WMo2 [P-3m1, trigonal] (+3% uniaxial strain along [0001]) was studied in PBEsol, where its theoretical band gap equals 0.00 eV.